Simulation summary

We ran MACE-MPA-0+D3(BJ) (machine-learned potential) on In6Ga2TeSe5S2 (Cm) and found that its atomic volume is 28.7 A^3/atom.
We ran DFT (r2SCAN) on a 2D sheet of HfZrS₂Se₂ and found that its conduction band minimum below the vacuum level is 5.11 eV.
We ran optPBE-vdW on the (11-20) surface of SrNiCuSi (R3m) (6.1 Å film) (remark: doubtful: it includes the strain energy of another functional's geometry) and found that its surface energy σ is 1.14 J/m^2.
When In-site Pd in zinc-blende InP (F4̄3m, No. 216) (1 of 16 replaced) is calculated with MACE-MPA-0 (machine-learned potential), the substitution energy E_sub is 0.66 eV.
When the (001) facet of YAu₂ (I4/mmm, No. 139) (d_slab = 4.5 Å) is calculated with r2SCAN+SOC, the electron work function is 4.48 eV.
When the (110) facet of HgF₂ (Fm3̄m, No. 225) (d_slab = 15.7 Å) is calculated with vdW-DF, the IP is 7.43 eV.
We ran DFT (r2SCAN) on neutral Zn on the Pd site in YPdZnGe₂ (I4̄m2, No. 119) (25-atom supercell) and found that its average outward displacement of the defect's nearest neighbors is -0.019 Å and its largest host-atom relaxation distance is 0.047 Å.
We ran DFT (r2SCAN) on the (100) surface of MnB (Cmcm) (4.4 Å film) and found that its electron work function is 4.29 eV.
We ran DFT (PBEsol) on the (110) facet of MgRu₂Al₃ (P4/mmm, No. 123) (d_slab = 8.7 Å) and found that its N(E) within ~0.2 eV of EF is 0.545 states/eV per atom.
We ran r2SCAN+D3(BJ) on a neutral Pt vacancy defect (next to 5 Se and 1 Te) in a sheet of ordered PtSe₁.₅Te₀.₅ (24-atom supercell) (remark: doubtful: the cell, or its vacuum, may be too small for this result) and found that its average outward displacement of the defect's nearest neighbors is 0.136 Å and its largest host-atom relaxation distance is 0.717 Å.
We ran hybrid DFT (HSE06) on the (100) facet of ordered Hf₀.₈Ti₀.₂C (I4/m, No. 87) (d_slab = 7.2 Å) and found that its calculated band gap Eg is 0.00 eV.
When W-site Nb (next to 8 W) in TaW₃ (P4/mmm, No. 123) (1 of 24 replaced) is calculated with DFT (r2SCAN), the substitution energy E_sub is -0.01 eV.
When Pd-site Li (12-fold site) in Pd₅InGe (P4/mmm, No. 123) (1 of 20 replaced) is calculated with rev-vdW-DF2, the N(E) within ~0.4 eV of EF is 0.310 states/eV per atom.
When the (001) facet of SrMgZn (P4/nmm, No. 129) (d_slab = 8.0 Å) is calculated with DFT (PBEsol) (remark: doubtful), the N(E) within ~0.2 eV of EF is 0.769 states/eV per atom.
We ran r2SCAN-L on Heusler YCu₂In (Fm3̄m, No. 225) (remark: doubtful: it includes the strain energy of another functional's geometry) and found that its formation enthalpy is -0.34 eV per atom.
We ran DFT (r2SCAN) on Mo substituting for W in Ta3W2 (I4/mmm) (1 in 10) and found that its N(E) within ~0.4 eV of EF is 0.891 states/eV per atom.
When the (112̄0) facet of SrCaRhGa (R3m, No. 160) (d_slab = 10.6 Å) is calculated with hybrid DFT (HSE06), the electron work function is 2.97 eV.
When the (010) surface of GdSi (Pnma) (5.8 Å film) is calculated with hybrid DFT (HSE06), the N(E) within ~0.2 eV of EF is 0.366 states/eV per atom, the spin polarization ratio near the Fermi energy is 66.82 % and the largest local magnetic moment (spin contribution) is 7.297 μ_B.
We ran PET-OMat-S (machine-learned potential) on a neutral native Ca interstitial in CaScIn₆ (P4/mmm, No. 123) (32 atoms per supercell, pure elements as reference) and found that its E_form is 1.66 eV.
When Nd2CN2O2 (P-3m1) is calculated with TASK, the net magnetic moment μ is 0.86 μB per atom.
We ran DFT (r2SCAN) on the (010) surface of FrNa2Bi (Pmmn) (7.6 Å film) and found that its IP is 2.75 eV.
We ran MACE-MPA-0 (machine-learned potential) on Cs₂FeH₄ (I4/mmm, No. 139) and found that its atomic volume is 24.7 A^3/atom.
When a 2D sheet of MgSnAt₄ (C2/m, No. 12) (1 monolayer) is calculated with DFT (LDA), the IP is 5.46 eV.
We ran DFT (PBEsol) on the (110) facet of YbGa (Pm3̄m, No. 221) (d_slab = 12.4 Å) (remark: doubtful: two programs disagree under PBEsol) and found that its N(E) within ~0.2 eV of EF is 0.462 states/eV per atom.
We ran DFT (PBEsol) on the (110) facet of AuAgSb (F4̄3m, No. 216) (d_slab = 18.2 Å) and found that its N(E) within ~0.2 eV of EF is 0.378 states/eV per atom.
When Cr-site Fe in Zr₃CrAl₂C₂ (P3m1, No. 156) (1 of 4 replaced) is calculated with HSE03, the N(E) within ~0.4 eV of EF is 0.317 states/eV per atom, the spin polarization ratio near the Fermi energy is 6.79 %, the M_tot per cell is 10.05 μ_B and the largest local magnetic moment (spin contribution) is 3.301 μ_B.
When a neutral Se vacancy defect (site 2 of 5) in CdZn₅SSe₅ (P3m1, No. 156) (36 atoms per supercell, pure elements as reference) is calculated with hybrid DFT (HSE06) (remark: doubtful: it includes the strain energy of another functional's geometry), the E_form is 3.83 eV.
We ran hybrid DFT (HSE06) on O-site N (site 3 of 3) in Sc₆O₅ (C2/m, No. 12) (1 of 15 replaced) and found that its N(E) within ~0.4 eV of EF is 0.364 states/eV per atom.
When VCr₃ (Cmcm, No. 63) is calculated with DFT (PBEsol), the atomic volume is 11.5 A^3/atom.
We ran OFR2 on TaMo₂Se₄S₂ (Cm, No. 8) (remark: doubtful: it includes the strain energy of another functional's geometry) and found that its energy relative to the composition-weighted average of TaMo₂Se₆ and TaMo₂S₆ in their Cm forms is -2.491 meV/atom.
We ran rVV10 on Ge-site Co in hexagonal GeSb₄Te₇ (1 of 4 replaced) (remark: doubtful: the moment doesn't fit the electron count, so bands are partly filled on this k-mesh) and found that its M_tot per cell is 2.732 μ_B and its largest local magnetic moment (spin contribution) is 1.867 μ_B.
When the (10-10) surface of Mg3Y3Rh2Zn (P-62m) (12.8 Å film) is calculated with r2SCAN+D3(BJ) (remark: doubtful), the N(E) within ~0.2 eV of EF is 0.751 states/eV per atom.